First-principles data

At the r²SCAN+rVV10 level, AgCuSF₆ (P1) shows a lead of parallel spins over the best other order of -29 meV per magnetic atom.
At the HSE06 level, defect chalcopyrite HgGa₂Se₄ shows a calculated band gap of 1.90 eV. In experiments on it, the band gap is 1.95 eV (defect chalcopyrite, 298 K).
According to r2SCAN, CeTiGe2 (P21/m) has a largest atomic moment of 0.93 μB, a magnetisation of 0.01 T and a size of the spin polarisation at Fermi level of 6 %.
At the r2SCAN level, CsK₄GeO₃(NH)(NH₂) (P1) shows a formation energy of -1.03 eV/atom.
At the r2SCAN level, a (1-10) slab of MgReO₃ (P-1) shows a surface energy of 1.44 J/m2.
At the r²SCAN+rVV10 level, chalcopyrite MgSnP₂ shows a volume of 24.8 Å³/atom.
At the r2SCAN level, Mg₂Ge₂O₄(O₂) (C2) shows a density of 3.67 g/cm³, an energy above competing phases of 579 meV/atom and a cohesive energy of 4.59 eV/atom. Measurements on Mg2Ge2O4(O2) (ilmenite, R-3) find a density of 4.97 g/cm³.
According to r2SCAN, Ca₄SnO₅ (Pmm2) has a density of 3.96 g/cm³, an energy above competing phases of 69 meV/atom, a cohesive energy of 5.40 eV/atom and a states at Fermi level of 0.02 per eV per atom.
At the r2SCAN level, MnZrGeN₃ (P4/nmm) shows a largest atomic moment of 3.31 μB, a magnetisation of 0.00 T, a size of the spin polarisation at Fermi level of 0.00 % and a lead of parallel spins over the best other order of -7 meV per magnetic atom.
According to r2SCAN, Ca₂YP (Ibam) has a magnetic moment of 0.07 μB/atom.
According to r²SCAN+U+rVV10, MnFe₆Sc₄GaO₁₈ (P2₁/c) has a density of 4.74 g/cm³ and an energy above competing phases of 63 meV/atom.
According to r2SCAN, Cu₂Al₂O₅ (R-3m) has a formation energy of -1.94 eV/atom.